{"compound": "rhombohedral Ca1 Ce3 Rb3 S8", "space_group": "R-3m, rhombohedral", "method": "r²SCAN+rVV10", "mean Bader basin volume V_Bader of Rb [Å3]": 28.8, "mean Bader basin volume V_Bader of Ca [Å3]": 13.4, "mean Bader basin volume V_Bader of Ce [Å3]": 19.1, "mean Bader basin volume V_Bader of S [Å3]": 34.7}
{"compound": "Sr2Pd3AlGe4", "space_group": "P-4m2", "method": "DFT (r2SCAN)", "second-order elastic constant C44 [GPa]": 26.6}